- HgKRbP in P6$_{3}$mc: DFT-LDA calculated VBM–CBM gap 0.00 eV
- TiZr3 in Pmm2: SOGGA electronic density of states near the Fermi level (within about 0.2 eV) 1.136 states/eV per atom
- ZnNbTi in Imm2: HSE06 hybrid DFT calculated VBM–CBM gap 0.00 eV
- Cd$_{2}$STe in Pmn2$_{1}$: rVV10 cell volume per atom 30.8 Å³/atom